Calculations on a vacancy of Al next to interstitial H in zinc-blende AlAs in F-43m (charge 0, C3v symmetry) with PBEsol at r²SCAN's lattice (remark: the ground state's spin is unsure) yield a defect bond length d_H-As from a single-k-point calculation in the 64-site supercell of 1.538 Å.
Calculations on interstitial hydrogen in amorphous indium gallium zinc oxide (In:Ga:Zn = 5:1:3) (168-atom cell, configuration 2) with HSE06 + transition-state theory with r²SCAN prefactors (remark: a learned potential made the glass; the activation energy is too high, to judge by measurements) yield a log10 D (cm²/s) at 100 °C, q = +1 of -21.6.
Calculations on the gas-phase silylation Mo(N(CH3)2)4 + SiH2Cl2 → Mo(N(CH3)2)3(SiHCl2) + HN(CH3)2 with transition-state theory with Eckart tunneling on ωB97M-V//ωB97X-D3(BJ) (remark: not checked against measurements; part of the path wasn't followed, so the barrier may be higher) yield a log10 of the reaction efficiency k/k_coll at 100 °C in the high-pressure limit of -18.8, a log10 of the reaction efficiency k/k_coll at 200 °C in the high-pressure limit of -16.0, a log10 of the reaction efficiency k/k_coll at 300 °C in the high-pressure limit of -14.2 and a log10 of the reaction efficiency k/k_coll at 400 °C in the high-pressure limit of -12.9.
Calculations on the H_i–Y_Hf pair in m-HfO2 (N↑ − N↓ equivalent to 0 μB at q = 0 and 1 μB at q = -1) with HISS + one-dimensional multiphonon theory with HSE06 coupling (remark: one charge is never the lowest (negative U); from an extrapolated curve; such values missed their lab check badly, and real capture can be far faster) yield a σ_n(T = 300 K) for direct multiphonon capture of an electron at a defect of charge 0 of 6.6e-16 cm².
With HSE06 on r²SCAN geometries, we obtain for an O atom (bonded to 1 In and 3 Zn at 1.98 to 2.28 Å) in a-In-Zn-O (cation ratio In:Zn = 1:3) (melt-quench model no. 6, without defects) (remark: such values missed their lab check; a learned potential made the glass) an electric quadrupole coupling constant C_Q of the O-17 nucleus of 2.34 MHz.
With ωB97M-V/SMD//B3LYP-D4, we obtain for the Si-H bond of SiH(NH2)2-H, a model cluster for hydrogen-rich nitride or polysilazane, oxidized by aqueous HO2⁻ (with 3 extra water molecules treated explicitly, 1 mol L⁻¹ etchant, oxidation via a multistep mechanism) (remark: this method missed its lab check; the change with temperature is unreliable; probably overstates the barrier, as another protonated group would leave first; probably too high, as this functional overestimates saddles with a long O-O bond) an activation free energy at 80 °C (largest rise from the reactants or any earlier minimum) of 73.3 kJ/mol and a log10 k (Eyring, per bond, k in s⁻¹, 80 °C, 1 M etchant) of 2.0.
Calculations on a metal with a share of the trapped electrons at an O vacancy holding one H (charge -1; with two electrons trapped on metals) in amorphous In-Ga oxide (In:Ga = 2:1) with HSE06 ΔSCF on r²SCAN geometries (remark: not checked against measurements; a learned potential made the glass; without the cell's charged background, about 0.2 eV higher per unit of positive charge; most sites may ionize in a larger cell; some sites aren't minima in HSE06; some sites include a lasting rearrangement of the glass; most sites are probably less stable than at charge +1) yield a ΔE_B(In 3d) relative to the In average in the defect-free film (minimum of 26 In sites) of -0.85 eV, a XPS binding-energy shift of In 3d from the indium average in the defect-free film (highest value among 26 sites where the probed atom is In) of -0.12 eV, an In 3d BE shift vs. the defect-free film's In mean (average of the 3 sites with 3 O as bonded neighbors) of -0.59 eV, a ΔBE(In 3d) vs. the defect-free film's In mean, avg. of the 3 sites bonded to 3 O + 1 H of -0.20 eV, an In 3d BE shift vs. the defect-free film's In mean (average of the 13 sites with 4 O as bonded neighbors) of -0.49 eV and an In 3d BE shift vs. the defect-free film's In mean (average of the 4 sites with 5 O as bonded neighbors) of -0.51 eV.
With PBEsol on HSE06 geometries, we obtain for the Ir_Al defect in alpha-Al2O3 in R-3c (charge +1, spin 1/2, about C3 symmetry, nucleus: O with 4 Al at 1.81 to 1.98 Å, 3.82 Å from the atom with the most spin, mean of 3 alike) an isotropic hyperfine parameter a for ¹⁷O of -1.67 MHz, an anisotropic part b of the ¹⁷O hyperfine interaction (A∥ = a_iso + 2b) of -0.86 MHz, a ¹⁷O C_Q of 2.13 MHz and an atomic spin population (Voronoi partitioning) of 0.004 electrons.
With r²SCAN+rVV10, we obtain for the etch step (*Ge)GeHF2 → *GeF + GeHF(g) (GeHF leaving) on (111) surface of germanium with every outermost atom terminated by a single hydrogen atom (1.25 nm² slab model) (remark: the saddle covers only part of the step) a Ge-F distance at the transition state (a bond that the reaction forms) of 2.08 Å, a germanium–fluorine separation in the transition state for the bond that breaks of 1.96 Å and a TS bond distance of the Ge–Ge bond cleaved in the reaction of 2.72 Å.
With one-shot HSE06 on r²SCAN+rVV10 orbitals and geometries, we obtain for a free-standing 4-cation-layer (0001) slab of hexagonal P-3m1 La2O3 (indexed using lattice parameters 3.9, 3.9 and 6.1 Å, 2×2 simulation cell, 1 NH3 per 53 Å² added to each of the two surfaces) (remark: not checked against measurements) a γ_surf (mean of both faces, relative to the crystal and free NH3 at 0 K) of 0.6 J/m2, a ΔE vs. bulk hexagonal (P-3m1) plus isolated NH3 at 0 K of 244.8 meV per cation and an energy of adsorption on the initially bare film, per NH3 (negative when energetically favoured) of -0.450 eV.
Calculations on the reaction O-Sn(NMe2)3* + H2O → O-Sn(NMe2)2(OH)* + HNMe2 (co-reactant's ligand exchange; following O-H* + Sn(NMe2)4 → O-Sn(NMe2)3* + HNMe2; the grafted Sn is bonded to one O and one OH of the surface) on hydroxylated β-Ga2O3(010), with 5.8 terminal OH and 5.8 bridging OH per nm² (1.37 nm² cell) with ωB97M-V//r²SCAN+rVV10 (remark: r2SCAN+rVV10 missed its lab check on barriers; a higher saddle may lie on the way; the reference surface relaxed to a lower form; the saddle may be that of another motion) yield a ΔE‡ (from the adsorbed state) of 1.40 eV, a transition state energy with respect to the isolated reactants of 0.58 eV and an energy barrier of the reverse surface reaction, from adsorbed products of 0.58 eV.
Calculations on the Y_Zr–C_O pair in HfZrO4 in Pc (polar orthorhombic phase, Hf and Zr in alternate (001) planes, charge 0, spin 1/2, on the O site with 2 Hf and 1 Zr at a mean 2.11 Å, about C1 symmetry, nucleus: C with 1 O at 1.42 Å, 2 Hf at 2.17 to 2.21 Å, 1 Y at 2.52 Å and 1 Zr at 2.73 Å, part of the defect and with the most spin) with r²SCAN on HSE06 geometries (remark: this charge is never the stable one) yield an atomic spin population (Voronoi partitioning) of 0.638 electrons.
With transition-state theory on RPBE with PBEsol's prefactor, we obtain for a single Au adatom at an A step (with a square microfacet) of Ru(0001) (remark: the same calculation in r2SCAN+rVV10 missed its lab check on barriers) a per-path rate constant for interlayer hopping down the step at 25 °C of 1.3e+09 s⁻¹, a per-path rate constant for interlayer hopping down the step at 100 °C of 5.1e+09 s⁻¹, a per-path rate constant for interlayer hopping down the step at 250 °C of 2.5e+10 s⁻¹ and a per-path rate constant for interlayer hopping down the step at 400 °C of 5.9e+10 s⁻¹.
Calculations on intact adsorbed H2Se on pristine (001) facet of C54-type TiSi2 (θ = 0.64 nm⁻²) with r²SCAN on r²SCAN+rVV10 geometries (remark: the thin slab distorts; the surface is metastable, as it has a lower form; at best metastable, as a reacted form is lower) yield a work function Φ of the adsorbate/substrate system of 3.51 eV.
Calculations on an O atom (bonded to 1 In and 3 Zn; 2.87 Å from the defect) at interstitial H (charge -1; as a hydroxyl; nearest metals Zn at 2.5 Å, Zn at 2.7 Å, Zn at 2.8 Å, Zn at 2.8 Å and Ga at 3.0 Å) in amorphous 1:1:4 indium-gallium-zinc oxide with r²SCAN (remark: not checked against measurements; a learned potential made the glass; metals trap two of the electrons, and in HSE06 such forms are almost never as stable as charge +1; without the cell's charged background, about 0.2 eV higher per unit of positive charge; with the core hole its sign may differ) yield a ΔE_B(O 1s, initial state) with respect to the pristine-film O average of -0.09 eV and an initial-state contribution to the O 1s binding energy shift, referenced to the same atom with no defect present of 0.06 eV.
Calculations on the band of the bend of OH bonded to Si (mixed with the Si-O stretch of OH bonded to Si; motion of the slab's own bonds; the lower in wavenumber of 2 such; one mode per cell) at the reacting site before the step O-SiMe3* + MoO2Cl2 → O-MoO2Cl* + SiMe3Cl (earlier: SiMe3(NMe2) binds at O-H and loses NMe2 as HNMe2) on OH-terminated α-cristobalite SiO2(101) with 4.9 single Si-OH groups per nm² (A_cell = 1.6 nm²) with PBEsol (remark: not checked against measurements) yield an IR intensity per cell with the field normal to the surface of 6.7 km/mol.
With LAK ΔSCF on r²SCAN geometries, we obtain for a metal with a share of the trapped electrons at an O vacancy holding one H (charge -1; with two electrons trapped on metals) in a-In-Zn-O (cation ratio In:Zn = 5:1) (remark: not checked against measurements; a learned potential made the glass; most sites may ionize in a larger cell; some sites aren't minima in HSE06; most sites are probably less stable than at charge +1) an In 3d binding energy shift scatter (1σ, 21 sites where the selected atom is In) of 0.23 eV.
Calculations on polar orthorhombic (Pca21) ZrO2 with Lu on 6.25% of the cation sites and compensating vacancies on 1.56% of the O sites ((001) thin film under -2% biaxial strain, one quasirandom Zr30Lu2O63 supercell) with LDA (remark: not checked against measurements) yield a computed band gap (counting any defect levels) of 3.3 eV.
Calculations on an O atom (bonded to 2 In and 2 Zn; 3.32 Å from the defect) at an O vacancy (charge +2; the missing O was bonded to 3 In and 1 Ga; nearest metals In at 2.0 Å, In at 2.2 Å, Ga at 2.4 Å, In at 2.8 Å and Zn at 3.6 Å) in low-density amorphous InGaZnO4 (4.75 g/cm³) with r²SCAN (remark: such values missed their lab check; a learned potential made the glass; includes a lasting rearrangement of the glass) yield an electric quadrupole coupling constant C_Q of the O-17 nucleus of -1.44 MHz and a η (EFG) of 0.38.
With LAK on r²SCAN geometries, we obtain for a Ga atom (neighbours O at 1.82, 1.83 and 1.93 Å; H at 1.63 Å; nearest metal Ga at 3.05 Å; 1.63 Å from the defect) at an O vacancy holding one H (charge +1; as H on metal; the missing O was bonded to 1 Ga and 2 Zn; nearest metals Ga at 1.7 Å, Zn at 2.0 Å, Zn at 2.2 Å, Zn at 2.9 Å and Zn at 3.8 Å) in a-Ga-Zn-O (cation ratio Ga:Zn = 1:1) (remark: such values missed their lab check; a learned potential made the glass) a C_Q(⁷¹Ga) of 15.4 MHz and a η (EFG) of 0.57.
With optB88-vdW on rev-vdW-DF2 geometries, we obtain for an ordered monolayer of the alkyne C14H26 (R-C≡CH → RCC* + ½ H2, R = dodecyl) on (111) face of bare platinum (coverage 3.75 molecules nm⁻², 1 per surface cell) (remark: not checked against measurements) an energy of reaction per attached molecule starting from the unfunctionalised substrate and the gas (negative if downhill) of -2.44 eV.
With r²SCAN+rVV10//rev-vdW-DF2, we obtain for SiHI2 adsorbed on the Si-terminated (110) face of Mo3Si after preadsorption of 3.0 CO species per nm² (lateral cell area: 1.35 nm²) (remark: the same calculation in rev-vdW-DF2 missed its lab check on clean surfaces) a reaction energy to form it from the gases HI, SiH4 and H2 of -3.34 eV.
With HSE06 ΔSCF on r²SCAN+rVV10 geometries, we obtain for a surface O atom (bonded to H and 3 In; 0.8 Å below the adsorbate-free surface's top heavy atom) beside reacted HCOOH (split into CHO2 (on In) and H (on O)) on fluorinated bixbyite In2O3(111) at a bridging F coverage of 3.4 nm⁻² (θ = 0.56 nm⁻²) (remark: its lab check passed, but had no case like this; other products may be lower) an O 1s binding energy (referenced to the vacuum level of the adsorbate-free surface, calibrated to one measured line) of 537.98 eV and an O 1s binding energy shift relative to the substrate peak of 2.61 eV.
Calculations on O-site C complexed with added H near the boundary between amorphous Al2O3 and the (001) face of bixbyite In2O3 (z = 0.4 Å into amorphous Al2O3, with z = 0 at interface 1) with r²SCAN (remark: one site in one model; the defect moves or rebonds away from this site; the passivant doesn't stay bonded at the defect; a nearby site is lower; a lower state of another sort isn't counted; includes a wider rearrangement of the stack; an unsure charge correction; its depth differs with its charge; not checked against measurements) yield a binding energy (positive if bound) relative to interstitial H 7.3 Å into the bixbyite In2O3 (Fermi level at the VBM of bixbyite In2O3) of 0.16 eV.
With HSE06 on r²SCAN geometries, we obtain for an O atom (bonded to 2 In and 2 Zn; 3.66 Å from the defect) at an O vacancy (charge +2; the missing O was bonded to 3 In and 1 Ga; nearest metals In at 2.2 Å, In at 2.3 Å, In at 2.5 Å, Ga at 2.6 Å and Ga at 3.1 Å) in amorphous 2:1:3 indium-gallium-zinc oxide (remark: such values missed their lab check; a learned potential made the glass; the sign means little, as η is near 1) an electric quadrupole coupling constant C_Q of the O-17 nucleus of 3.11 MHz.
With PBEsol, we obtain for a single rhodium adatom at a close-packed step of Ag(100) (remark: the adatom is metastable, as it's lower once it enters or rearranges the surface) an energy at the lower step edge relative to the terrace of -0.471 eV.
Calculations on an ordered monolayer of the phosphonic acid C4H11O3P (R-PO(OH)2 → RPO3H* + H*, R = butyl, H* on a surface anion) on clean rutile TiO2(110) slab (coverage 3.49 molecules nm⁻², 2 per surface cell) with BEEF-vdW on rev-vdW-DF2 geometries (remark: not checked against measurements; sensitive to the slab's thickness; protons moved, so the layer isn't quite the equation's product) yield an energy of reaction per attached molecule starting from the unfunctionalised substrate and the gas (negative if downhill) of -1.90 eV.
With rev-vdW-DF2, we obtain for the band of the twist of NH2 bonded to two Si (mixed with the Mo-N stretch of N bonded to Mo and Si; Si-N stretch of N bonded to Mo and Si; one mode per cell) at the reacting site after the step N-MoF5* + N2H4 → N-MoF4(NHNH2)* + HF (earlier: MoF6 binds at N-H and loses F as HF; one surface proton had also moved) on (0001) face of beta-Si3N4 carrying 6.0 NH2 sites and 6.0 NH sites per nm² (A_cell = 1.5 nm²) (remark: such values missed their lab check in r2SCAN+rVV10; the product may have lower forms) a harmonic frequency of 1114 cm^-1.
With r²SCAN+rVV10//rev-vdW-DF2, we obtain for the reaction Cu(P(CH3)3)(Cp)* → Cu(P(CH3)3)* + (Cp)* on Al-terminated θ-CuAl2(001) precovered with 6.6 CH3 per nm² (1.83 nm² cell) (remark: the same calculation in rev-vdW-DF2 missed its lab check on clean surfaces' barriers; the saddle has no imaginary mode on a rigid slab; the surface itself rearranges; the layer rearranges into a higher form than its reference, and a lower one may exist) an apparent activation barrier, referenced to the gas-phase reactant of -0.35 eV.
With rev-vdW-DF2, we obtain for AlI3 adsorbed on Al/Ni-terminated NiAl(110) precovered with 2.4 dmap per nm² (1.64 nm² cell, dmap: 1-dimethylamino-2-propoxide) (remark: this method missed its lab check on clean surfaces; it may split as it lands; the layer has a lower arrangement that the search missed) an adsorption energy E_ads (negative = bound) of -1.58 eV.
Calculations on a neutral Bi atom on Si's site in clean Si(001)-2×1, strained by −1.5% in its plane (2.29 nm² cell) with HSE06-D3(BJ)//r²SCAN+rVV10 (remark: r2SCAN+rVV10 missed its lab check; its electronic state is in doubt; may include the trapping of the dopant's carrier; the reference's carrier lies at the surface, so it depends on that one's depth) yield a segregation energy from the ninth to the sixth atomic layer, negative if favourable of -0.15 eV.
With r²SCAN with HSE06 band edges, we obtain for the Pd_Zr defect in Pb2ZrTiO6 in R3m (each chemical potential set to the energy per atom of the pure element) (remark: not checked against measurements) an E_form (E_F at midgap) of 9.49 eV and an equilibrium charge state for a mid-gap Fermi level of -2 e.